First-principles data

We ran DFT-HSE06 on the (11-20) surface of Ga3Al2P3Sb2 [R3m] (6.1 Å film) and found that its calculated band gap is 0.79 eV.